First-principles data

low-density a-InGaZnO4 (ρ = 5.53 g/cm³), Zn atom (bonded to 4 O; 2.66 Å from the defect) at interstitial H (charge -1; as H on metal; nearest metals In at 1.7 Å, Zn at 2.7 Å, In at 2.7 Å, Zn at 3.9 Å and Ga at 3.9 Å) by HSE06 on r2SCAN geometries (remark: such values missed their lab check; a learned potential made the glass; usually not the lowest form at this charge; includes a lasting rearrangement of the glass) -> quadrupole coupling C_Q of ⁶⁷Zn 33.2 MHz